compound  symmetry  system  theory  remark  result
Nb2Co3Ag  Ama2  (010) surface, 4.1 Å film  r2SCAN  -  work function 4.11 eV
ZrSHBr  R3m, no. 160  -  HSE06+D3  -  volume 18.1 Å³/atom
rhombohedral Sb  R-3m  Hf substituting for Sb, 1 in 54  HSE06  doubtful  density of states within about 0.4 eV of the Fermi level 0.245 states/eV per atom
Y4SiGeS2 (100)  I-4m2, no. 119  11.3 Å film  HSE06  -  work function 3.75 eV
NiAl5  P-3m1  (11-20) surface, 5.6 Å film  PBEsol  -  calculated band gap 0.00 eV
SnNbTi2  P4/mmm, no. 123  neutral titanium-on-tin antisite defect (Ti_Sn), 32-atom cell, from the pure elements  rev-vdW-DF2  -  defect formation energy 1.40 eV
GaLaTeSe  Pm, no. 6  -  BLYP  -  volume 30.9 Å³/atom
ordered WS1.5Te0.5  C2/m, no. 12  two-dimensional structure, 2 layers  GW (G0W0 from r²SCAN)  -  calculated smallest direct gap 2.210 eV
Al3Cu7Ca2  P2/m, no. 10  neutral aluminum-on-copper antisite defect (Al_Cu) (site 1 of 5), 24-atom cell  r2SCAN  -  density of states within about 0.4 eV of the Fermi level 0.405 states/eV per atom
Ga5AlP4As2  Cm  (010) surface, 5.8 Å film  r2SCAN  -  electron affinity 4.98 eV
Pd12FeTi3  P-6m2, no. 187  -  MS0  -  largest spin moment on one atom 3.630 μB
PbO2  Pnma, no. 62  sodium-on-lead substitution (Na_Pb), 1 in 8  PET-MAD-S 1.6 (machine-learned potential)  -  substitution energy 4.18 eV
ordered W1.5Mo1.5Al  R32, no. 155  -  HSE06  -  density of states within about 0.4 eV of the Fermi level 0.327 states/eV per atom
GaPtZr  P63/mmc, no. 194  neutral gallium vacancy (V_Ga), 36-atom cell, from the pure elements  PET-MAD-S 1.6 (machine-learned potential)  -  defect formation energy 2.11 eV
ordered Sr0.5Ca1.5Si  Pmc21, no. 26  -  HSE06  -  volume 29.1 Å³/atom
AlWO4  Cmmm, no. 65  -  MS-PBEl  -  density of states within about 0.4 eV of the Fermi level 0.188 states/eV per atom